Calculated properties

When HfO2 (polar orthorhombic Pca2₁) doped with Lu on 6.25% of the cation sublattice and charge-balanced by vacancies on 1.56% of O sites (coherent with the (111) plane of the polar phase at -2% biaxial strain, in its own most stable orientation, one SQS supercell (Hf30Lu2O63)) is calculated with HSE06 on r2SCAN+rVV10 geometries (remark: not checked against measurements), the calculated energy band gap (counting any defect levels) is 4.9 eV. When a (001)-oriented BaTiO3/CaTiO3 perovskite superlattice (1 and 1 cation planes in turn, stress-free, space group Pmm2) is calculated with DD-PBE0 on r2SCAN+rVV10 geometries (remark: not checked against measurements), the calculated energy band gap is 3.5 eV. We ran HSE06 on r2SCAN+rVV10 geometries on w-ZnO:Cd with Cd at 8.33% of cation sites ((0001) film, εxx = εyy = -1%, single SQS cell (Zn44Cd4O48), lowest unconstrained switching pathway found, 48 f.u. switched) and found that its calculated energy band gap (at the transition state) is 2.3 eV. When oxygen-deficient ferroelectric o-phase ZrO2 (Pca2_1), uncompensated, O-site vacancy fraction 1.56% (clamping: polar-phase (111) plane at 0% biaxial strain, orientation: lowest in energy for this phase, cell: Zr32O63) is calculated with HSE06 on r2SCAN+rVV10 geometries (remark: not checked against measurements), the calculated energy band gap (counting any defect levels) is 2.3 eV.